Simulation summary

At the r2SCAN+rVV10 level, a-BCN (atomic ratio B:C:N = 26:50:24, mass density 3.011 g cm⁻³) (remark: a learned potential made the glass) shows a Young modulus of 526 GPa, a mean coordination number of 3.57, an average bond length of 1.524 Å, a formation energy of 0.0371 eV/atom and a calculated pressure of 9.9 GPa.
At the r2SCAN+rVV10 level, amorphous H50C30Si14O6 at 2.098 g/cm³ (remark: a learned potential made the glass) shows a Young modulus of 103 GPa, an average bond length of 1.746 Å, a formation energy of -0.271 eV/atom and a calculated pressure of 10 GPa.
At the r2SCAN+rVV10 level, a-SiC:H (17 at.% Si, 33 at.% C and 50 at.% H, mass density 2.087 g cm⁻³) (remark: a learned potential made the glass) shows a Young modulus of 121 GPa, an average bond length of 1.806 Å, a formation energy of -0.0183 eV/atom and a calculated pressure of 9.7 GPa.
According to r2SCAN+rVV10, a-BCN (atomic ratio B:C:N = 31:52:17, mass density 2.727 g cm⁻³) (remark: a learned potential made the glass) has a Young modulus of 412 GPa, a mean coordination number of 3.45, an average bond length of 1.516 Å, a formation energy of 0.0793 eV/atom and a calculated pressure of 7.2 GPa.
At the r2SCAN+rVV10 level, a-BC:H (66 at.% B, 29 at.% C and 5 at.% H, mass density 2.496 g cm⁻³) (remark: a learned potential made the glass) shows a Young modulus of 380 GPa, a mean coordination number of 4.96, an average bond length of 1.705 Å, a formation energy of 0.293 eV/atom and a calculated pressure of 1.4 GPa.
At the r2SCAN+rVV10 level, a-SiCN:H (5 at.% Si, 79 at.% C, 6 at.% N and 10 at.% H, mass density 2.751 g cm⁻³) (remark: a learned potential made the glass) shows a Young modulus of 398 GPa, a mean coordination number of 3.41, an average bond length of 1.526 Å, a formation energy of 0.415 eV/atom and a calculated pressure of 9.7 GPa.
According to r2SCAN+rVV10, a-SiC:H (5 at.% Si, 45 at.% C and 50 at.% H, mass density 1.920 g cm⁻³) (remark: a learned potential made the glass) has a Young modulus of 117 GPa, an average bond length of 1.603 Å, a formation energy of 0.0992 eV/atom and a calculated pressure of 12 GPa.
At the r2SCAN+rVV10 level, a-BCN (atomic ratio B:C:N = 25:65:10, mass density 3.268 g cm⁻³) (remark: a learned potential made the glass) shows a Young modulus of 741 GPa, a mean coordination number of 4.00, an average bond length of 1.554 Å, a formation energy of 0.369 eV/atom and a calculated pressure of 26 GPa.
At the r2SCAN+rVV10 level, amorphous H35C27B20N18 at 2.820 g/cm³ (remark: a learned potential made the glass) shows a Young modulus of 450 GPa, a mean coordination number of 3.86, an average bond length of 1.516 Å, a formation energy of 0.0514 eV/atom and a calculated pressure of 45 GPa.
According to r2SCAN+rVV10, a-SiCN:H (36 at.% Si, 22 at.% C, 15 at.% N and 27 at.% H, mass density 2.578 g cm⁻³) (remark: a learned potential made the glass) has a Young modulus of 200 GPa, an average bond length of 1.838 Å, a formation energy of -0.268 eV/atom and a calculated pressure of 1.6 GPa.
At the r2SCAN+rVV10 level, a-SiBN:H (16 at.% Si, 18 at.% B, 36 at.% N and 30 at.% H, mass density 2.708 g cm⁻³) (remark: a learned potential made the glass) shows a Young modulus of 246 GPa, an average bond length of 1.646 Å, a formation energy of -0.636 eV/atom and a calculated pressure of 10 GPa.
According to r2SCAN+rVV10, a-SiCN:H (10 at.% Si, 63 at.% C, 7 at.% N and 20 at.% H, mass density 2.733 g cm⁻³) (remark: a learned potential made the glass) has a Young modulus of 337 GPa, a mean coordination number of 3.57, an average bond length of 1.589 Å, a formation energy of 0.242 eV/atom and a calculated pressure of 14 GPa.
At the r2SCAN+rVV10 level, amorphous H50Si20C15N15 at 1.831 g/cm³ (remark: a learned potential made the glass) shows a Young modulus of 57.6 GPa, an average bond length of 1.792 Å, a formation energy of -0.359 eV/atom and a calculated pressure of 1.7 GPa.
According to r2SCAN+rVV10, amorphous C65B18N17 at 2.440 g/cm³ (remark: a learned potential made the glass) has a Young modulus of 287 GPa, a mean coordination number of 3.12, an average bond length of 1.457 Å, a formation energy of 0.139 eV/atom and a calculated pressure of 4.3 GPa.
According to r2SCAN+rVV10, amorphous C92H8 at 2.359 g/cm³ (remark: a learned potential made the glass) has a Young modulus of 318 GPa, a mean coordination number of 3.21, an average bond length of 1.459 Å, a formation energy of 0.546 eV/atom and a calculated pressure of 0.96 GPa.
According to r2SCAN+rVV10, a-SiBN:H (26 at.% Si, 35 at.% B, 14 at.% N and 25 at.% H, mass density 2.157 g cm⁻³) (remark: a learned potential made the glass) has a Young modulus of 131 GPa, a mean coordination number of 4.46, an average bond length of 1.866 Å, a formation energy of -0.154 eV/atom and a calculated pressure of 2.3 GPa.
According to r2SCAN+rVV10, a-BCN (atomic ratio B:C:N = 64:31:5, mass density 2.525 g cm⁻³) (remark: a learned potential made the glass) has a Young modulus of 354 GPa, a mean coordination number of 4.46, an average bond length of 1.665 Å, a formation energy of 0.183 eV/atom and a calculated pressure of 2.3 GPa.
At the r2SCAN+rVV10 level, a-BC (atomic ratio B:C = 15:85, mass density 3.440 g cm⁻³) (remark: a learned potential made the glass) shows a Young modulus of 881 GPa, a mean coordination number of 4.03, an average bond length of 1.535 Å, a formation energy of 0.600 eV/atom and a calculated pressure of 39 GPa.
At the r2SCAN+rVV10 level, amorphous H46Si30N14O10 at 1.978 g/cm³ (remark: a learned potential made the glass) shows a Young modulus of 44.9 GPa, an average bond length of 1.754 Å, a formation energy of -0.697 eV/atom and a calculated pressure of 3.5 GPa.
At the r2SCAN+rVV10 level, a-BCN:H (20 at.% B, 12 at.% C, 18 at.% N and 50 at.% H, mass density 1.810 g cm⁻³) (remark: a learned potential made the glass) shows a Young modulus of 111 GPa, a mean coordination number of 3.60, an average bond length of 1.512 Å, a formation energy of -0.385 eV/atom and a calculated pressure of 10 GPa.
According to r2SCAN+rVV10, amorphous B60H40 at 1.626 g/cm³ (remark: a learned potential made the glass) has a Young modulus of 111 GPa, a mean coordination number of 6.16, an average bond length of 1.775 Å, a formation energy of 0.0373 eV/atom and a calculated pressure of 5.6 GPa.
According to r2SCAN+rVV10, amorphous C53Si32N15 at 2.921 g/cm³ (remark: a learned potential made the glass) has a Young modulus of 320 GPa, a mean coordination number of 3.62, an average bond length of 1.746 Å, a formation energy of 0.0655 eV/atom and a calculated pressure of -0.62 GPa.
At the r2SCAN+rVV10 level, a-C:H (80 at.% C and 20 at.% H, mass density 2.431 g cm⁻³) (remark: a learned potential made the glass) shows a Young modulus of 325 GPa, a mean coordination number of 3.36, an average bond length of 1.474 Å, a formation energy of 0.400 eV/atom and a calculated pressure of 11 GPa.
According to r2SCAN+rVV10, amorphous Si89H11 at 2.263 g/cm³ (remark: a learned potential made the glass) has a Young modulus of 106 GPa, an average bond length of 2.345 Å, a formation energy of 0.247 eV/atom and a calculated pressure of 1.7 GPa.
According to r2SCAN+rVV10, amorphous C52Si30N18 at 2.565 g/cm³ (remark: a learned potential made the glass) has a Young modulus of 233 GPa, a mean coordination number of 3.43, an average bond length of 1.717 Å, a formation energy of 0.0583 eV/atom and a calculated pressure of -3.3 GPa.
According to r2SCAN+rVV10, a-SiC2.6N1.4 (mass density 2.853 g cm⁻³) (remark: a learned potential made the glass) has a Young modulus of 296 GPa, a mean coordination number of 3.28, an average bond length of 1.596 Å, a formation energy of -0.0714 eV/atom and a calculated pressure of 4.5 GPa.
According to r2SCAN+rVV10, a-SiC:H (37 at.% Si, 57 at.% C and 6 at.% H, mass density 2.506 g cm⁻³) (remark: a learned potential made the glass) has a Young modulus of 227 GPa, an average bond length of 1.846 Å, a formation energy of 0.339 eV/atom and a calculated pressure of -5.3 GPa.
According to r2SCAN+rVV10, a-BC (atomic ratio B:C = 35:65, mass density 2.521 g cm⁻³) (remark: a learned potential made the glass) has a Young modulus of 338 GPa, a mean coordination number of 3.67, an average bond length of 1.571 Å, a formation energy of 0.457 eV/atom and a calculated pressure of 2.4 GPa.
At the r2SCAN+rVV10 level, a-BC3 (mass density 3.028 g cm⁻³) (remark: a learned potential made the glass) shows a Young modulus of 568 GPa, a mean coordination number of 3.92, an average bond length of 1.568 Å, a formation energy of 0.536 eV/atom and a calculated pressure of 17 GPa.
At the r2SCAN+rVV10 level, amorphous C55B35Si10 at 2.907 g/cm³ (remark: a learned potential made the glass) shows a Young modulus of 401 GPa, an average bond length of 1.667 Å, a formation energy of 0.391 eV/atom and a calculated pressure of 10 GPa.
At the r2SCAN+rVV10 level, amorphous B50N50 at 2.735 g/cm³ (remark: a learned potential made the glass) shows a Young modulus of 342 GPa, a mean coordination number of 3.28, an average bond length of 1.486 Å, a formation energy of -0.969 eV/atom and a calculated pressure of 4.2 GPa.
According to r2SCAN+rVV10, amorphous Si49C33N18 at 2.847 g/cm³ (remark: a learned potential made the glass) has a Young modulus of 283 GPa, an average bond length of 1.887 Å, a formation energy of -0.222 eV/atom and a calculated pressure of -8.2 GPa.